Computed values

an intermediate complex in the ligand exchange HfF4 + AlH(CH3)2 → HfHF3 + Al(CH3)2F in the gas phase (on the singlet surface, new bonds made with the old ones still present) was studied in r2SCAN-D4//ωB97X-D3(BJ) (remark: not checked against measurements), where its enthalpy at 298 K relative to the separated reactants equals -124.3 kJ/mol.
A phosphorus atom occupying a silicon lattice site neighboring a phosphorus atom occupying a silicon lattice site in β-trisilicon tetranitride (minimum-energy configuration at every charge state) was studied in DD-r2SCAN (remark: not checked against measurements), where its relaxation volume (charge 0) equals -1.6 Å³, its slope of the formation energy with tensile biaxial strain in the (001) plane (charge 0) equals -91 meV/%, its slope of the formation energy with tensile strain under uniaxial stress along [100] (charge 0, minimum over orientations) equals -58 meV/% and its slope of the formation energy with tensile strain under uniaxial stress along [100] (charge 0, maximum over orientations) equals 17 meV/%.
The reaction MoO2Br2 → MoO2Br* + Br* on clean TiN(100) (supercell area 1.16 nm², p_gas = 10 Pa) was studied in transition-state theory on r2SCAN+rVV10 (remark: this method missed its lab check on sticking probabilities; the product can fall back, so it assumes a further step that takes 1 s), where its log10 of the net rate per site in s⁻¹, ignoring competing reactions (150 °C) equals -5.9, its log10 of the net rate per site in s⁻¹, ignoring competing reactions (250 °C) equals -4.6, its log10 of the net rate per site in s⁻¹, ignoring competing reactions (350 °C) equals -3.8 and its log10 of the net rate per site in s⁻¹, ignoring competing reactions (450 °C) equals -3.2.
the fifth transition state in the aqueous oxidation of the Ge-Te bond of GeH2(OH)-TeGeH3 (a cluster model of GeTe) by H2O2 (3 further explicit waters, etchant at 1 mol/L, multistep oxidation; at this point: Ge-O forms, Ge-Te breaks and Te-O breaks) was studied in B3LYP-D4/C-PCM, where its Ge-Te distance (bond to the leaving group) equals 2.646 Å, its magnitude of the imaginary frequency equals 55 cm-1, its Ge-O distance (forming bond) equals 2.153 Å and its angle between the forming bond and the bond to the leaving group equals 61 degrees.
The reaction Mo(CO)6 → Mo(CO)5* + CO at a full inhibitor layer of bis(dimethylamino)dimethylsilane (bound by SiMe2(NMe2)2 + H* → SiC4H12N* + C2H7N; 1.8 per nm²), less one molecule per cell, on amorphous Al2O3 with 7.2 OH per 100 Å² of surface (supercell area 1.11 nm², p_gas = 10 Pa) was studied in transition-state theory on ωB97M-V//r2SCAN+rVV10 (remark: not checked against measurements; an unconfirmed saddle; one patch of a glass that a learned potential made; the slab has a lower form; with estimated vibrations), where its Arrhenius activation energy of the reaction from the adsorbed state (250 °C) equals 1.14 eV, its log10 of the rate constant of the reaction from the adsorbed state in s⁻¹ (250 °C) equals 1.1, its log10 of the reverse rate constant in s⁻¹ (250 °C) equals 4.7 and its log10 of the reaction probability per collision (250 °C) equals -8.3.
A C atom (in C4H10OSi; bonded to 2 H, C and Si) of the adsorbed product of the step O-H* + O-Si(nPr)(OMe)2* → (O)2Si(nPr)(OMe)* + MeOH (earlier: Si(nPr)(OMe)3 binds at O-H and loses OMe as MeOH) on amorphous SiO2 with 4.1 OH per nm² (coverage 0.69 per nm²) was studied in r2SCAN ΔSCF on r2SCAN+rVV10 geometries (remark: its lab check passed, but had no case like this; one small patch, and a learned potential made the glass; the surface is metastable, as it has a lower form; the product may have lower forms), where its core-level C 1s binding energy (from the vacuum level of the adsorbate-free surface, calibrated to one measured line) equals 290.22 eV.
An O atom (bonded to 1 In and 2 Ga at 1.83 to 2.14 Å) (the 3rd highest in coupling of 3 such) in amorphous In-Ga-Zn oxide (In:Ga:Zn = 1:4:1) (defect-free, quenched sample 2) was studied in r2SCAN with semicore states (remark: such values missed their lab check; a learned potential made the glass), where its quadrupole coupling C_Q of ¹⁷O equals 5.06 MHz.
Within RPBE on rescaled r2SCAN geometries, a freestanding [100]-oriented nanowire, 0.47 nm in diameter, of gold (Au) (Fm-3m) (temperature 300 K, axial current flow, 4 atoms in the 1D unit cell) (remark: not checked against measurements) is found to have a ballistic conductance (Fermi level shifted by -0.2 eV) of 2.94 G₀, a ballistic conductance (Fermi level shifted by -0.1 eV) of 2.99 G₀, a ballistic conductance (Fermi level shifted by +0.1 eV) of 3.00 G₀ and a ballistic conductance (Fermi level shifted by +0.2 eV) of 3.02 G₀.
Within r2SCAN+rVV10//rev-vdW-DF2, surface decomposition of CH2C* to CHC* + H* on the Si termination of Mo5Si3(110) (remark: the same calculation in rev-vdW-DF2 missed its lab check; the barrier may be too low, as DFT didn't follow the whole path) is found to have an activation barrier from the adsorbed reactant of 1.20 eV.
a Pca2_1 ZrO2 (101) slab in vacuum (4 cation layers) (c as the polar axis, unpassivated) was studied in HSE06 on r2SCAN+rVV10 geometries (remark: this method missed its lab check; the k-mesh can miss a band edge), where its ionisation energy (from the bulk band edge, polarization's positive face) equals 6.51 eV and its ionisation energy (from the bulk band edge, polarization's negative face) equals 7.56 eV.
A silver atom occupying a zinc lattice site neighboring a hydrogen interstitial defect in wurtzite zinc monoxide (P6_3mc) (charge state 0) was studied in r2SCAN, where its Bader charge of Zn (one atom 3.4 Å from the defect's centre) equals 1.27 e, its Bader charge of Zn (one atom 3.5 Å from the defect's centre) equals 1.27 e, its Bader charge of Zn (mean over 2 atoms 3.6 Å from the defect's centre) equals 1.27 e and its Bader charge of O (mean over 2 atoms 4.0 Å from the defect's centre) equals -1.27 e.
Within LDA, AbA/BcB/CaC-stacked 3-layer MoSe2 (stacking listed bottom to top, anions in uppercase, symmetric dual-gate doping, electronic temperature 300 K, fixed atomic positions) (remark: not checked against measurements) is found to have a share of the carriers on layer 1 from the bottom with 0.3×10¹³ holes per cm² of 0.13, a share of the carriers on layer 2 from the bottom with 0.3×10¹³ holes per cm² of 0.57, a share of the carriers on layer 3 from the bottom with 0.3×10¹³ holes per cm² of 0.30, a share of the carriers on layer 1 from the bottom with 0.3×10¹³ electrons per cm² of 0.39, a share of the carriers on layer 2 from the bottom with 0.3×10¹³ electrons per cm² of 0.45 and a share of the carriers on layer 3 from the bottom with 0.3×10¹³ electrons per cm² of 0.16.
Within r2SCAN+rVV10 on rescaled PBEsol geometries, adsorbed atomic S on the (111) surface of Pt (Fm-3m) (unreconstructed, with the A step (close-packed, with a square microfacet), on the vicinal (557) surface with terraces 13.6 Å wide, one S per 8.3 Å of step, with S at the step, in an fcc hollow, bonded to 1 Pt of the step's edge and 2 Pt of the terrace) (remark: not checked against measurements) is found to have an energy relative to its best terrace site of -0.03 eV.
Within LDA, wurtzite AlN with Ga on 16.7% of the cation sites and La on 16.7% of the cation sites (stress-free, one quasi-random Al32Ga8La8N48 cell) (remark: the same calculation in r2SCAN+rVV10 missed its lab check) is found to have an optical permittivity perpendicular to c of 5.83 and an optical permittivity along c of 5.88.
wurtzite-structure GaN containing 12.5 at.% lithium and 12.5 at.% niobium relative to total cations (σ = 0, single SQS configuration, Ga36Li6Nb6N48) was studied in r2SCAN+rVV10, where its density equals 5.629 g/cm³.
the gas-phase ion-pair formation e⁻ + CHF2CHF2 → CHF2⁺ + CHF2⁻ + e⁻ (parent molecule: 1,1,2,2-tetrafluoroethane) was studied in PBE0-D3(BJ)//ωB97X-D3(BJ) (remark: not checked against measurements), where its thermochemical threshold energy at 0 K equals 12.10 eV.
initially clean amorphous InGaZnO4 after adsorption of 6.0 HBr/nm² (1.16 nm² supercell) was studied in r2SCAN+rVV10 (remark: a rebuilt layer, which a real surface needn't reach; from a provisional projection; one patch of a glass that a learned potential made), where its mean ICOHP of the intact back bonds to O before the modification (surface In bonded to 1 Br of the added atoms) equals -4.43 eV and its mean ICOHP of the intact back bonds to O after the modification (surface In bonded to 1 Br of the added atoms) equals -3.52 eV.
A vacant nitrogen site in 2H-aluminium nitride (charge +2, spin 1/2, about C3v symmetry, nucleus: Al with 4 N at 1.88 to 1.89 Å, 3.14 Å from the atom with the most spin) was studied in r2SCAN on HSE06 geometries, where its quadrupole coupling eQVzz/h of ²⁷Al equals -0.64 MHz and its net spin on the atom (in its Voronoi cell) equals 0.003 electrons.
an N vacancy near the interface of Si3N4 on the polar faces of GaN (1.2 Å into the amorphous Si3N4 from interface 1, the Ga face, (0001), of GaN against Si3N4, at a site bonded to 1 Ga + 2 Si) was studied in HSE06 (remark: one site in one model; a metastable level; this method missed its lab check), where its vertical level above valence band of GaN (charge +3 to +2) equals 2.87 eV, its relaxation energy after the vertical transition (charge +3 to +2) equals 1.71 eV and its mass-weighted displacement ΔQ between the charge states (+3/+2) equals 4.2 amu^½ Å.
A tin atom occupying a sulfur lattice site in 3R-moly disulfide (substitutional site 3a, coordination number 3 with Mo ligands, mean bond length at the site 2.40 Å) was studied in DD-RSH-CAM, where its distance from the Sn atom to its nearest neighbour, S (charge +1) equals 2.98 Å, its displacement of the Sn atom from the lattice site (charge +1) equals 0.78 Å, its distance from the Sn atom to its nearest neighbour, Mo (charge 0) equals 2.95 Å, its displacement of the Sn atom from the lattice site (charge 0) equals 0.70 Å, its distance from the Sn atom to its nearest neighbour, Mo (charge -2) equals 2.82 Å and its displacement of the Sn atom from the lattice site (charge -2) equals 0.54 Å.
Within rev-vdW-DF2, single Ir atom on freestanding pristine monolayer 1H-NbS2 (at the highest point of the minimum-energy path through the sheet) is found to have a deformation energy of the sheet of 5.26 eV.
Within harmonic transition-state theory on r2SCAN+rVV10//rev-vdW-DF2, cyclo[CH(SiI)CHCHCHCH]* → Cp* + SiI* on Ni-terminated δ-Ni2Si(100) (* = adsorbed, axes b < a < c) (remark: the same calculation in rev-vdW-DF2 missed its lab check on barriers; a bond is so stretched that an adsorbate may be little more than its pieces) is found to have a log10 of the backward rate constant in s⁻¹ (300 °C, per site at unit coverages) of 6.8.
ZrO2 in the tetragonal P42/nmc phase with 3.12% gadolinium and 3.12% niobium substitution on the cation sublattice (σ = 0, single SQS configuration, Zr30GdNbO64) was studied in HSE06 (remark: not checked against measurements), where its shortest edge of the pseudocubic cell equals 5.082 Å, its middle edge of the pseudocubic cell equals 5.086 Å and its longest edge of the pseudocubic cell equals 5.214 Å.
Within PBEsol on r2SCAN+rVV10 geometries, a free-standing (110) film of 6 cation layers cut from tetragonal (P42/nmc) Hf0.5Zr0.5O2 (indexed on a 3.6 × 3.6 × 5.2 Å cell, Hf and Zr in alternate planes, 2×1 cell, bare, held to its symmetry) (remark: not checked against measurements; keeps its phase only while its symmetry is held) is found to have a surface energy (mean of both faces) of 1.86 J/m2, an energy relative to the bulk monoclinic (P21/c) phase of 614.8 meV per cation and a magnitude of the difference between its faces' vacuum levels of 0.00 eV.